Computed values

formula	space group	system	theory	remark	result
Cu (copper)	Fm-3m, #225	freestanding nanowire (growth direction [111], diameter 0.85 nm), 31 atoms per repeat, 300 K, current along the wire, by projection on atomic spheres	DFT-r2SCAN	-	fraction of the ballistic conductance carried by undercoordinated atoms 75.0 %
CuAl2 (copper dialuminide)	I4/mcm, #140	substrate-free layer, 1.7 nm thick, parallel to the (100) plane, 17 atomic layers, both faces Al-terminated and cut 1.09 Å above the next Al layer, 300 K, current along [001], by projection on atomic spheres	DFT-r2SCAN	-	relative contribution of atomic layer 1 from the top (aluminum) to the ballistic conductance 3.9 %; relative contribution of atomic layer 2 from the top (aluminum) to the ballistic conductance 4.4 %; relative contribution of atomic layer 3 from the top (copper) to the ballistic conductance 10.1 %; relative contribution of atomic layer 4 from the top (aluminum) to the ballistic conductance 3.4 %; relative contribution of atomic layer 5 from the top (aluminum) to the ballistic conductance 4.2 %; relative contribution of atomic layer 6 from the top (copper) to the ballistic conductance 10.1 %
Rh (rhodium metal)	Fm-3m, #225	substrate-free layer, 0.94 nm thick, parallel to the (110) plane, 7 atomic layers, 300 K, current along [1-10], by projection on atomic spheres	DFT-r2SCAN	magnetic here, unlike the bulk, perhaps spuriously; functionals differ widely on its moments; another spin state competes	relative contribution of atomic layer 1 from the top to the ballistic conductance 14.3 %; relative contribution of atomic layer 2 from the top to the ballistic conductance 14.2 %; relative contribution of atomic layer 3 from the top to the ballistic conductance 13.5 %; relative contribution of atomic layer 4 from the top to the ballistic conductance 16.0 %
MoP	P-6m2	free-standing 0.48 nm thick (0001) film, 3 atomic layers, both faces Mo-terminated, 300 K, current along [11-20], by projection on atomic spheres	DFT-r2SCAN	-	relative contribution of atomic layer 1 from the top (molybdenum) to the ballistic conductance 48.9 %; relative contribution of atomic layer 2 from the top (phosphorus) to the ballistic conductance 2.2 %
NiSi (nickel monosilicide)	Pnma, #62	substrate-free layer, 0.84 nm thick, parallel to the (001) plane, 12 atomic layers, both faces Si-terminated and cut 0.59 Å above the next Ni layer, 300 K, current along [010], by projection on atomic spheres	DFT-r2SCAN	a slightly lower magnetic state may exist	relative contribution of atomic layer 1 from the top (silicon) to the ballistic conductance 6.0 %; relative contribution of atomic layer 2 from the top (nickel) to the ballistic conductance 14.6 %; relative contribution of atomic layer 3 from the top (nickel) to the ballistic conductance 11.4 %; relative contribution of atomic layer 4 from the top (silicon) to the ballistic conductance 3.1 %; relative contribution of atomic layer 5 from the top (silicon) to the ballistic conductance 2.7 %; relative contribution of atomic layer 6 from the top (nickel) to the ballistic conductance 12.2 %
CoSi2 (cobalt disilicide)	Fm-3m, #225	substrate-free layer, 3.07 nm thick, parallel to the (111) plane, 30 atomic layers, both faces Si-terminated and cut 0.77 Å above the next Co layer, with 8.2 N atoms/nm² adsorbed in an ordered layer on the top face, 300 K, current along [10-1], by projection on atomic spheres	DFT-r2SCAN	the adsorbed layer is unstable against desorbing as molecules	relative contribution of atomic layer 18 from the top (silicon) to the ballistic conductance 1.0 %; relative contribution of atomic layer 19 from the top (silicon) to the ballistic conductance 1.0 %; relative contribution of atomic layer 20 from the top (cobalt) to the ballistic conductance 7.5 %; relative contribution of atomic layer 21 from the top (silicon) to the ballistic conductance 1.0 %; relative contribution of atomic layer 22 from the top (silicon) to the ballistic conductance 0.9 %; relative contribution of atomic layer 23 from the top (cobalt) to the ballistic conductance 7.9 %
MoSi2	I4/mmm	free-standing 3.13 nm thick (001) film, 24 atomic layers, both faces Si-terminated and cut 1.29 Å above the next Mo layer, 300 K, current along [010], by projection on atomic spheres	DFT-r2SCAN	-	relative contribution of atomic layer 1 from the top (silicon) to the ballistic conductance 6.4 %; relative contribution of atomic layer 2 from the top (molybdenum) to the ballistic conductance 17.9 %; relative contribution of atomic layer 3 from the top (silicon) to the ballistic conductance 0.4 %; relative contribution of atomic layer 4 from the top (silicon) to the ballistic conductance 0.8 %; relative contribution of atomic layer 5 from the top (molybdenum) to the ballistic conductance 8.1 %; relative contribution of atomic layer 6 from the top (silicon) to the ballistic conductance 0.5 %
Al3Sc (scandium trialuminide)	Pm-3m, #221	substrate-free layer, 3.03 nm thick, parallel to the (110) plane, 21 atomic layers, both faces Al-terminated, 300 K, current along [001], by projection on atomic spheres	DFT-r2SCAN	-	relative contribution of atomic layer 7 from the top (aluminum) to the ballistic conductance 1.9 %; relative contribution of atomic layer 8 from the top (aluminum and scandium) to the ballistic conductance 6.7 %; relative contribution of atomic layer 9 from the top (aluminum) to the ballistic conductance 1.8 %; relative contribution of atomic layer 10 from the top (aluminum and scandium) to the ballistic conductance 6.9 %; relative contribution of atomic layer 11 from the top (aluminum) to the ballistic conductance 1.9 %
Ir (iridium)	Fm-3m, #225	freestanding nanowire (growth direction [110], diameter 0.97 nm), 14 atoms per repeat, 300 K, current along the wire, by projection on atomic spheres	DFT-r2SCAN	magnetic here, unlike the bulk, perhaps spuriously; functionals differ widely on its moments	fraction of the ballistic conductance carried by undercoordinated atoms 75.0 %
Pt (platinum)	Fm-3m, #225	substrate-free layer, 0.69 nm thick, parallel to the (110) plane, 5 atomic layers, 300 K, current along [1-10], by projection on atomic spheres	DFT-PBEsol	-	relative contribution of atomic layer 1 from the top to the ballistic conductance 20.6 %; relative contribution of atomic layer 2 from the top to the ballistic conductance 20.6 %; relative contribution of atomic layer 3 from the top to the ballistic conductance 17.6 %
WSi2	I4/mmm	free-standing 1.65 nm diameter [100] nanowire, 51 atoms per repeat, as W17Si34, 300 K, current along the wire, by projection on atomic spheres	DFT-r2SCAN	magnetic here, unlike the bulk, perhaps spuriously; functionals differ widely on its moments; the k-mesh may miscount a channel	fraction of the ballistic conductance carried by undercoordinated atoms 70.0 %
Ag (elemental silver)	Fm-3m, #225	freestanding nanowire (growth direction [100], diameter 1.55 nm), 45 atoms per repeat, 300 K, current along the wire, by projection on atomic spheres	DFT-r2SCAN	-	fraction of the ballistic conductance carried by undercoordinated atoms 51.0 %